Simulation summary

Crystal  Space group  Theory  Absorptive part of the interband relative permittivity at 3 eV  Absorptive part of the interband relative permittivity at 5 eV
tetragonal Ni₉AlSb₂  P4/mmm  r²SCAN  8.9  8.8